DFT results

formula & space group & case & functional & remark & formation energy [eV/atom] & lab value \\
\hline
CoCuAl2 & Cmme & - & GGA-PBE & - & -0.38 & - \\
trigonal YScAlN3 & P3m1 & - & GGA-PBEsol & - & -1.63 & - \\
monoclinic PbSi5Ge6 & Cm & - & rSCAN & doubtful: it includes the strain energy of another functional's geometry & 0.10 & - \\
cubic ordered InSb0.25P0.75 & P-43m & - & GGA-PBEsol & - & -0.13 & - \\
triclinic ordered MgSn0.25Ge0.25Si0.5O3 & P1 & - & GGA-PBEsol & - & -2.48 & - \\
rhombohedral cadmium chloride & R-3m & two-dimensional crystal, 1-layer & PBE+D3(BJ) & - & -1.16 & - \\
triclinic ScAlBr2Cl4 & P-1 & - & PW91 & doubtful: it includes the strain energy of another functional's geometry & -1.67 & - \\
tetragonal CoNiAl2 & P4/mmm & - & GGA-PBE & doubtful: it includes the strain energy of another functional's geometry & -0.62 & - \\
rhombohedral ordered Si0.5Ge0.2Sn0.3 & R3m & - & SCAN & doubtful: it includes the strain energy of another functional's geometry & 0.16 & - \\
monoclinic Sc2YAlSi4O14 & C2 & - & SevenNet-l3i5+D3(BJ) (machine-learned potential) & - & -3.13 & - \\
scheelite-type LuVO4 & I41/a & - & r²SCAN & - & -3.26 & - \\
CaMnFeAs2 & I-4m2 & - & SevenNet-l3i5 (machine-learned potential) & doubtful: it relaxed to a cell whose proportions differ from the given one's by over 8% & -0.56 & - \\
rhombohedral ordered InP0.8As0.2 & R3m & - & GGA-PBEsol & doubtful: it includes the strain energy of another functional's geometry & -0.19 & - \\
orthorhombic mercuric sulfate & Pmn2_1 & - & PBE+D3(BJ) & - & -1.07 & formation enthalpy -1.2164 eV/atom (298 K) \\
tetragonal LiBeAs & P4/nmm & - & GGA-PBE & doubtful: it includes the strain energy of another functional's geometry & -0.49 & - \\
TaNbP2 & Cm & - & GGA-PBE & - & -1.00 & - \\
TaP2 & C2/m & - & GGA-PBE & doubtful: it includes the strain energy of another functional's geometry & -0.70 & - \\
cubic ordered Mg0.25Zn0.75Se & P-43m & - & WC & - & -0.79 & - \\
orthorhombic MgZnSnSe4 & Aem2 & - & PET-MAD-S 1.6 (machine-learned potential) & - & -0.82 & - \\
TiTaS2Te2 & C2/m & - & PBE+D3(BJ) & - & -0.89 & - \\
GeIn2Te4 & R-3m & sheet, 1 layer & r2SCAN+rVV10 & - & -0.23 & - \\
Ge5C3 & P-43m & - & PW91 & - & 0.64 & - \\
trigonal TiVMo6N8 & P-3m1 & - & r²SCAN & doubtful: it includes the strain energy of another functional's geometry & -0.75 & - \\
SnPb3Se4 & - & two-dimensional crystal & MACE-MPA-0 (machine-learned potential) & - & -0.48 & - \\
K3Au3Sb2 & R-3m & - & r2SCAN+D3(BJ) & - & -0.53 & - \\
ZnCd2Hg3Te6 & P1 & - & MACE-MPA-0 (machine-learned potential) & - & -0.34 & - \\
rhombohedral ordered InSb0.125P0.375As0.5 & R3m & - & GGA-PBEsol & - & -0.16 & - \\
trigonal Ru2Ni & P-3m1 & - & GGA-PBE & doubtful: it includes the strain energy of another functional's geometry & 0.16 & - \\
monoclinic ordered Zr0.5Hf0.5Br2Cl & C2/m & - & rev-vdW-DF2 & - & -1.71 & - \\
monoclinic ordered CdSe0.1S0.1Te0.8 & Cm & - & r²SCAN & doubtful: it includes the strain energy of another functional's geometry & -0.59 & - \\
orthorhombic Ti2Ni2GePt & Pmn2_1 & - & GGA-PBE & - & -0.57 & - \\
monoclinic Li3Mg2 & C2/m & - & PBEsol+D3(BJ) & doubtful: it includes the strain energy of another functional's geometry & -0.03 & - \\